First-principles data

Within GW (G0W0 from PBE), BeZnS2 (No. 156) (biaxially strained by -3% in the (0001) plane) is found to have a calculated smallest direct gap of 4.212 eV.
Within SCAN, InGaAlN3 (No. 156) is found to have a calculated smallest direct gap of 2.491 eV.